DFT results

| crystal | system | method | remark | result |
|---|---|---|---|---|
| a free-standing (-111) film of 3 cation layers cut from monoclinic (P21/c) Hf0.5Zr0.5O2 | Hf and Zr in alternate planes, with 4 × (O replaced by 2 F) on each face per 44 Å² cell | HSE06 on r2SCAN+rVV10 geometries | not checked against measurements; the k-mesh can miss a band edge | electron affinity (from the bulk band edge, face with the higher vacuum level) 5.10 eV; electron affinity (from the bulk band edge, face with the lower vacuum level) 5.07 eV |
| a free-standing (001) film of 6 cation layers cut from polar orthorhombic (Pca21) HfO2 | polar axis c, 1×2 cell, with 1 × (F⁻ added on the positive face and O replaced by F on the negative face) per 52 Å² cell | r2SCAN+rVV10 | not checked against measurements; the k-mesh can miss a band edge | electron affinity (polarization's negative face) 3.48 eV; theoretical band gap (counting any surface states) 4.31 eV |
| freestanding (001)-oriented tetragonal ZrO2 (P42/nmc) thin film with a thickness of 2 cation layers | indices for (a, b, c) = (3.6, 3.6, 5.2) Å, 2 H2O(ads) per 26 Å² on each side | HSE06 on r2SCAN+rVV10 geometries | not checked against measurements; it may have no barrier to the lower form; sensitive to the arrangement of H; only metastable; the k-mesh can miss a band edge | electron affinity (from the bulk band edge, face with the higher vacuum level) 1.14 eV; electron affinity (from the bulk band edge, face with the lower vacuum level) 0.49 eV |